DFT results

DFT-HSE06 run on (100)-oriented CaMnOS surface (space group Cmc21), 7.5 Å thick layer (remark: not the ground state; doubtful: the cells may differ in a second way, such as a distortion that only some of them made, so their differences needn't come from the stated change) finished: calculated band gap = 2.68 eV
DFT-r2SCAN run on IrCu3Al6 (space group P3m1) finished: calculated band gap = 0.00 eV
HISS run on RuNiSi, thin (001)-oriented layer, ≈10-Å-thick layer with the outermost Ni substituted by Co, indices in the ordered crystal's lattice basis finished: calculated band gap = 0.00 eV
MS1 run on (100)-oriented V3Si2 surface (space group P4/mbm), 12.6 Å thick layer finished: calculated band gap = 0.00 eV
vdW-DF3-opt2 run on Y2Pd6B (space group R-3m) finished: calculated band gap = 0.00 eV
DD-r²SCANH run on AgAlTeSe (space group I212121) finished: calculated band gap = 2.28 eV
HISS run on Ta3Mo2Fe (space group P4/mmm) finished: calculated band gap = 0.00 eV
DFT-HSE06 run on (11-20)-oriented BaCoF6 surface (space group R-3m), 10.9 Å thick layer (remark: doubtful: the cell isn't fully relaxed) finished: calculated band gap = 3.18 eV
PBEsol+DMFT run on VMn5Ga4 (space group P4/mmm) finished: calculated band gap = 0.00 eV
DFT-HSE06 run on (100)-oriented Ag2AuVS4 surface (space group I-42m), 5.5 Å thick layer finished: calculated band gap = 1.73 eV
optB88-vdW run on CaRuO3 (space group Cmcm) finished: calculated band gap = 0.00 eV [measured: CaRuO3 (Pnma): band gap 0 eV (a metal, no gap)]
DFT-HSE06 run on Np2Ni2In (space group P4/mbm) (remark: not the ground state) finished: calculated band gap = 0.00 eV
HISS run on (010)-oriented MgBe2Te3 surface (space group Cc), 12.6 Å thick layer finished: calculated band gap = 3.11 eV
DFT-r2SCAN run on YSc3Al2N6 (space group Pm) finished: calculated band gap = 1.34 eV
DFT-HSE06 run on Lu4Te3O4 (space group C2/m) finished: calculated band gap = 0.89 eV
DFT-r2SCAN run on Sr2MgZnBi4 (space group I-4m2) finished: calculated band gap = 0.00 eV
r²SCAN+SOC run on Zr2TiMoZn2 (space group Cmmm) finished: calculated band gap = 0.00 eV
TM run on La2PdPtGe2N2 (space group P-4m2) finished: calculated band gap = 0.00 eV
DFT-PBEsol run on (11-20)-oriented Cd4ZnS4Te surface (space group R3m), 6.2 Å thick layer finished: calculated band gap = 1.67 eV
HSEsol run on Mg2HgZnSe4 (space group I-42m), (100) surface, 11.9 Å film finished: calculated band gap = 2.18 eV
DFT-HSE06 run on Ge5Se3S3 (space group Cm) finished: calculated band gap = 0.00 eV
HSE12s run on (010)-oriented LaCo2Zn5 surface (space group Immm), 10.8 Å thick layer finished: calculated band gap = 0.00 eV
rev-vdW-DF2 run on RuInI6 (space group C2), sheet, 2 layers finished: calculated band gap = 0.00 eV
B3LYP run on La2S3 (space group R-3c) finished: calculated band gap = 4.07 eV [measured: La2S3 (phase not stated): band gap 2.8 eV]
EV93 run on MgAl2O4 (space group R3m) finished: calculated band gap = 5.11 eV
DFT-HSE06 run on WSnS4 (space group Cm) finished: calculated band gap = 0.00 eV
HISS+SOC run on InGa4AlSb6 (space group Cm) finished: calculated band gap = 0.84 eV
DFT-HSE06 run on Ba3NiS4 (space group R-3c) finished: calculated band gap = 1.73 eV
DFT-HSE06 run on Ti2GeSi3 (space group Pmm2) finished: calculated band gap = 0.00 eV
PBEsol+DMFT run on (100)-oriented NdNi2Sb2 surface (space group P4/nmm), 4.4 Å thick layer (remark: 4f levels left out) finished: calculated band gap = 0.00 eV
DFT-HSE06 run on K4CuAgSb2 (space group C2/m) finished: calculated band gap = 1.73 eV
DFT-PBEsol run on WCr3, (110) film, about 8 Å thick, with Fe for the outermost Cr finished: calculated band gap = 0.00 eV